{"compound": "Co3Fe5", "space_group": "R-3m, rhombohedral", "system": "copper incorporated on the iron sublattice (Cu_Fe) (next to 8 Fe), 1 in 20", "method": "GGA-PBEsol", "average DOS within approximately ±0.4 eV of the Fermi level [states/eV per atom]": 0.714, "spin polarization P close to the Fermi level [%]": -44.32, "total spin magnetic moment of the cell [Bohr magnetons]": 70.56, "largest local magnetic moment (spin contribution) [Bohr magnetons]": 2.739}
{"compound": "IrAl5", "space_group": "I4/mcm", "method": "rev-vdW-DF2", "average DOS within approximately ±0.4 eV of the Fermi level [states/eV per atom]": 0.309}
{"compound": "NbWPd2Si2", "space_group": "P21/m", "system": "Pt substituting for Pd (site 1 of 2), 1 in 8", "method": "HSE", "average DOS within approximately ±0.4 eV of the Fermi level [states/eV per atom]": 0.340}
{"compound": "Mo5VTi2", "space_group": "I4/mmm, tetragonal", "system": "neutral molybdenum-on-vanadium antisite defect (Mo_V), 32-atom cell", "method": "r²SCAN", "average DOS within approximately ±0.4 eV of the Fermi level [states/eV per atom]": 0.961}
{"compound": "D019 InTi3", "space_group": "P63/mmc, hexagonal", "method": "r2SCAN+SOC", "average DOS within approximately ±0.4 eV of the Fermi level [states/eV per atom]": 1.126}
{"compound": "TaNb4", "space_group": "I4/m", "system": "Sc substituting for Ta, 1 in 5", "method": "r²SCAN", "average DOS within approximately ±0.4 eV of the Fermi level [states/eV per atom]": 1.338}
{"compound": "Au", "space_group": "Fm-3m", "system": "Sc substituting for Au, 1 in 27", "method": "v2-sregTM", "average DOS within approximately ±0.4 eV of the Fermi level [states/eV per atom]": 0.337}
{"compound": "ZnNi2La2", "space_group": "Immm, orthorhombic", "system": "neutral zinc vacancy (V_Zn), 30-atom cell", "method": "GGA-PBEsol", "average DOS within approximately ±0.4 eV of the Fermi level [states/eV per atom]": 0.828}
{"compound": "Ag3Pt2", "space_group": "R-3m, rhombohedral", "system": "copper incorporated on the silver sublattice (Cu_Ag) (next to 6 Ag and 6 Pt), 1 in 21", "method": "r²SCAN", "average DOS within approximately ±0.4 eV of the Fermi level [states/eV per atom]": 0.377}
{"compound": "Pt9Mg2Ca", "space_group": "R-3m, rhombohedral", "system": "neutral platinum vacancy (V_Pt) (12-fold site), 36-atom cell", "method": "HISS", "average DOS within approximately ±0.4 eV of the Fermi level [states/eV per atom]": 0.421}
{"compound": "Pd5TiSb", "space_group": "P4/mmm, tetragonal", "system": "neutral palladium-on-antimony antisite defect (Pd_Sb), 28-atom cell", "method": "GGA-PBEsol", "average DOS within approximately ±0.4 eV of the Fermi level [states/eV per atom]": 0.288}
{"compound": "Mn6Ge2P", "space_group": "P-62m, hexagonal", "method": "r2SCAN+rVV10", "average DOS within approximately ±0.4 eV of the Fermi level [states/eV per atom]": 0.388, "spin polarization P close to the Fermi level [%]": -40.37, "largest local magnetic moment (spin contribution) [Bohr magnetons]": 3.376}
{"compound": "AuV4C3", "space_group": "P63/mmc, hexagonal", "system": "nickel incorporated on the gold sublattice (Ni_Au), 25% Ni", "method": "MS-B86bl", "average DOS within approximately ±0.4 eV of the Fermi level [states/eV per atom]": 0.580}
{"compound": "TaYN2", "space_group": "Pnma, orthorhombic", "method": "HSE", "average DOS within approximately ±0.4 eV of the Fermi level [states/eV per atom]": 0.110}
{"compound": "Pd8In", "space_group": "I4/mmm", "method": "N12", "average DOS within approximately ±0.4 eV of the Fermi level [states/eV per atom]": 1.150}
{"compound": "La3ZnN", "space_group": "R-3c", "system": "B substituting for N, 1 in 6", "method": "HSE", "average DOS within approximately ±0.4 eV of the Fermi level [states/eV per atom]": 0.522}
{"compound": "CuBaSi", "space_group": "P213, cubic", "system": "neutral silicon vacancy (V_Si), 24-atom cell", "method": "GGA-PBEsol", "average DOS within approximately ±0.4 eV of the Fermi level [states/eV per atom]": 0.518}
{"compound": "Ba2SrAg2", "space_group": "P4/mbm", "system": "neutral Ag vacancy, 30-atom cell", "method": "optB88-vdW", "average DOS within approximately ±0.4 eV of the Fermi level [states/eV per atom]": 0.819}
{"compound": "CuNiRuTa", "space_group": "Pmmm, orthorhombic", "method": "HSE", "average DOS within approximately ±0.4 eV of the Fermi level [states/eV per atom]": 0.239}
{"compound": "Ni3Au3Te8", "space_group": "R-3m", "system": "Fe substituting for Au (4-fold site), 1 in 6", "method": "r²SCAN", "remark": "doubtful", "average DOS within approximately ±0.4 eV of the Fermi level [states/eV per atom]": 0.568, "spin polarization P close to the Fermi level [%]": 11.22, "total spin magnetic moment of the cell [Bohr magnetons]": 0.509, "largest local magnetic moment (spin contribution) [Bohr magnetons]": 3.130}
{"compound": "Ir3Fe", "space_group": "Pm-3m, cubic", "method": "r2SCAN-L", "average DOS within approximately ±0.4 eV of the Fermi level [states/eV per atom]": 1.053, "spin polarization P close to the Fermi level [%]": 24.44, "largest local magnetic moment (spin contribution) [Bohr magnetons]": 2.944}
{"compound": "MgBa2SbO6", "space_group": "Fm-3m, cubic", "system": "arsenic incorporated on the antimony sublattice (As_Sb), 1 in 4", "method": "r²SCAN", "average DOS within approximately ±0.4 eV of the Fermi level [states/eV per atom]": 0.621}
{"compound": "Al3Cu2NiZr3", "space_group": "P31m, trigonal", "method": "r2SCAN+SOC", "average DOS within approximately ±0.4 eV of the Fermi level [states/eV per atom]": 0.520}
{"compound": "Cu3AsSe4", "space_group": "I-42m", "system": "Sb substituting for Se, 1 in 16", "method": "HSE", "average DOS within approximately ±0.4 eV of the Fermi level [states/eV per atom]": 0.135}